PBEsol ΔSCF on r²SCAN+rVV10 geometries gives a Si atom (bonded to N and 3 C) of intact adsorbed SiMe3(NMe2) on bare (111)-oriented rhodium surface (surface coverage 1.01 nm⁻²) (remark: its lab check passed, but had no case like this; the hole is probably overscreened in this small cell) a BE(Si 2p3/2) relative to the Fermi edge with single-line experimental calibration of 100.86 eV.
r²SCAN+rVV10 predicts that hexafluorobutadiene adsorbed on Ru(0001), with a quarter layer of O in hcp hollows (2×2) (coverage 0.99 per nm², intact) (remark: at best metastable, as a reacted form is lower in r2SCAN+rVV10; a bond of the surface opens) has a Bader charge on the adsorbate (net, positive for electron loss) of -0.06 e and a work function shift upon adsorption of 0.61 eV.
a collision-limit estimate on ωB97M-V//PBE0-D3(BJ) predicts that the gas-phase reaction Bi(iPr)Cl2 → BiCl2 + iPr (remark: not checked against measurements) has an upper-limit estimate of log10(k∞ / s⁻¹) at T = 200 °C of -1.2, an upper-limit estimate of log10(k∞ / s⁻¹) at T = 300 °C of 2.4 and an upper-limit estimate of log10(k∞ / s⁻¹) at T = 400 °C of 5.0.
ωB97X-D3(BJ) gives the pre-reactive complex for the protonolysis reaction TiBr4 + CH3OH → Ti(CH3O)Br3 + HBr in the gas phase (spin-zero state) a distance between the H and Br atoms that become bonded in the reaction of 2.62 angstrom and a H-Br Mayer bond order (bond formed by the reaction) of 0.03.
ωB97M-V//ωB97X-D3(BJ) gives the gas-phase dissociation V(OiPr)2 → V(OiPr) + OiPr (remark: not checked against measurements) a dissociation energy at 0 K of 4.81 eV.
optB88-vdW//PBE0-D3(BJ) gives the gas-phase reaction CHCOH → CHCO + H a ΔH_298K of reaction of 269.1 kJ mol⁻¹.
transition-state theory on PBE0-D3(BJ) with Lindemann falloff gives the gas-phase reaction Pt(MeCp)(CH3)3 → Pt(MeCp)(CH3) + C2H6 (remark: the same calculation in ωB97M-V missed its lab check on main-group rates) a log10(k_uni/s⁻¹) at 300 °C, 100 Pa N2 buffer gas of -4.5.
rev-vdW-DF2 predicts that F adatom on Mo(110) precovered with 23.2 B atoms per nm² (supercell area of 1.12 nm²) has a smallest bond length between F of the adsorbate and B of the surface of 1.34 angstrom.
RPBE-D3//r²SCAN+rVV10 gives the PH3/α-Al2O3(0001) adsorption system, fluorinated surface with 15.3 bridging fluorine atoms/nm² (molecular adsorption, coverage 0.73 nm⁻²) (remark: not checked against measurements) an adsorption energy E_ads (negative = exothermic) of -0.16 eV.
CCSD(T)//ωB97X-D3(BJ) gives the loss of F⁻ from GaFBr on gas-phase electron attachment to leave neutral GaBr (remark: not checked against measurements) a thermodynamic threshold energy at 0 K of -0.21 eV.
r2SCAN meta-GGA gives an O atom (of a hydroxyl; neighbours In at 2.13 Å (which has 5 O), In at 2.25 Å (6 O), In at 2.53 Å (6 O); H at 0.978 Å; 0.98 Å from the defect) at interstitial H (charge +1; as a hydroxyl; nearest metals In at 2.4 Å, In at 2.6 Å, In at 2.7 Å, Zn at 2.7 Å and In at 3.1 Å) in In-Ga-Zn oxide (amorphous, 4:1:1 metal atomic ratio) (remark: such values missed their lab check; a learned potential made the glass) a ¹⁷O quadrupolar coupling constant C_Q of -5.07 MHz and an EFG asymmetry parameter η of 0.35.
PBEsol on r²SCAN geometries gives Pd on Ti's site in TiN (space group Fm-3m) (remark: not checked against measurements) a Pd impurity formation energy, referenced to bulk Pd and bulk Ti of 6.35 eV.